Q: What does DFT (r2SCAN) give for intermetallic YAu2Ga2 (No. 139)?
A: The formation enthalpy is -0.65 eV/atom.

Task: estimate the DFT-PBEsol result for a film, in (110) orientation, of sodium barium ruthenium oxide (NaBa2RuO6) (roughly 12 Å in thickness, outermost O sites occupied by N).
Answer: total magnetic moment per atom 0.00 μ_B/atom

Q: What does hybrid DFT (HSE06) give for lithium cobalt tin sulfide (Li2CoSnS4) (No. 7)?
A: The a is 6.383 Å, the lattice parameter b is 6.740 Å and the lattice constant c is 10.21 Å.

Task: estimate the DFT (r2SCAN) result for a neutral Sn monovacancy (V_Sn) (site 2 of 2) in intermetallic Pd9GaSn2 (No. 107) (24 atoms/cell).
Answer: average outward movement of the atoms coordinating the defect site -0.025 Å and maximum host-atom displacement 0.095 Å